Computed values

C10H13NO6 (P1) by r2SCAN+rVV10 -> elastic stiffness C24 -1.6 GPa, elastic stiffness C25 -0.2 GPa, elastic stiffness C26 11.5 GPa, elastic stiffness C34 -2.5 GPa, elastic stiffness C35 2.3 GPa, elastic stiffness C36 1.5 GPa
jeppeite (potassium hexatitanate) (C2/m) by DFT (r2SCAN) -> elastic stiffness C46 2.7 GPa
CuTe2Br (P21/c) by r2SCAN+rVV10 -> elastic stiffness C46 0.4 GPa
MnGeON (P4/nmm) by r2SCAN+rVV10 -> elastic stiffness C11 176 GPa, elastic stiffness C12 134 GPa, elastic stiffness C13 12.1 GPa, elastic stiffness C33 36.2 GPa, elastic stiffness C44 8.7 GPa, elastic stiffness C66 131 GPa
BiCu3O4 (Pm-3n) by DFT (r2SCAN) -> elastic stiffness C11 263 GPa, elastic stiffness C12 124 GPa, elastic stiffness C44 38.8 GPa
Ta3V2B6 (Cmmm) by DFT (r2SCAN) -> elastic stiffness C11 623 GPa, elastic stiffness C12 130 GPa, elastic stiffness C13 167 GPa, elastic stiffness C22 619 GPa, elastic stiffness C23 160 GPa, elastic stiffness C33 533 GPa
Y3InSe6 (Cmc21) by r2SCAN+rVV10 -> elastic stiffness C11 120 GPa, elastic stiffness C12 30.6 GPa, elastic stiffness C13 35.8 GPa, elastic stiffness C22 97.2 GPa, elastic stiffness C23 29.4 GPa, elastic stiffness C33 121 GPa
Bi2Ti3(PO4)6 (R3) by DFT (r2SCAN) -> elastic stiffness C11 97.6 GPa, elastic stiffness C12 25.8 GPa, elastic stiffness C13 48.9 GPa, elastic stiffness C33 100 GPa, elastic stiffness C44 38.8 GPa, elastic stiffness C14 7.0 GPa
LaB2C2 (P4/mbm) by DFT (r2SCAN) -> elastic stiffness C11 426 GPa, elastic stiffness C12 177 GPa, elastic stiffness C13 52.5 GPa, elastic stiffness C33 229 GPa, elastic stiffness C44 90.4 GPa, elastic stiffness C66 185 GPa
Na-ordered P2-NaCo2O4 by r2SCAN+U -> elastic stiffness C11 300 GPa, elastic stiffness C12 25.4 GPa, elastic stiffness C13 87.2 GPa, elastic stiffness C22 122 GPa, elastic stiffness C23 27.5 GPa, elastic stiffness C33 305 GPa
CaAuAl2 (Cmcm) by DFT (r2SCAN) -> elastic stiffness C44 48.2 GPa, elastic stiffness C55 76.4 GPa, elastic stiffness C66 43.6 GPa
C11H10N2 (P-1) by r2SCAN+rVV10 -> elastic stiffness C11 15.1 GPa, elastic stiffness C12 10.3 GPa, elastic stiffness C13 3.4 GPa, elastic stiffness C22 29.9 GPa, elastic stiffness C23 5.0 GPa, elastic stiffness C33 31.9 GPa